r²SCAN ΔSCF predicts that a Ti atom (bonded to 1 O at 1.80 Å and 4 N at 1.98 to 2.28 Å; 2.3 Å from the defect's centre; in the electrode's outer plane) at an N vacancy (in the electrode's outer plane) in a stack of amorphous Ta2O5 between TiN(001) electrodes with 5.2 more O per nm² (remark: atoms' shifts narrowly missed their lab check; one small model of the interface) has a Fermi-level-referenced Ti 2p3/2 binding energy (calibrated with one measured line) of 455.82 eV and a Ti 2p core-level shift relative to the mean binding energy inside the defect-free electrode of 0.77 eV.